| compound | case | method | shortest Ni–Al bond length between adsorbate and surface [Å] | minimum Ni(ads)-Ni(surf) bond distance [Å] | shortest O–Al bond length between adsorbate and surface [Å] | longest C-C bond length in the adsorbate [Å] | d(Ni–O) in the adsorbate [Å] | d(C–O) in the adsorbate [Å] |
|---|---|---|---|---|---|---|---|---|
| Ni(dmap) adsorbed on Al/Ni-terminated NiAl(110) | dmap: 1-dimethylamino-2-propoxide | rev-vdW-DF2 | 2.35 | 2.35 | 1.83 | 1.53 | 2.04 | 1.43 |